Computed values

Ru1 Sc2 [I4/mmm]
functional: r2SCAN
V/N: 19.8 Å³/atom